Simulation summary

With r2SCAN meta-GGA, we obtain for an In dangling bond (backed by two P and one O) with Mg in place of the In near the interface of Al2O3 on In-terminated InP(001) (0.4 Å into the InP from interface 1, its upper cation-terminated (001) face against Al2O3) (remark: one site in one model; includes a wider rearrangement of the stack; not checked against measurements) a passivation reaction energy (negative if exothermic) exchanging atoms with hcp Mg and tetragonal In (Fermi level at mid-gap of InP) of -1.48 eV.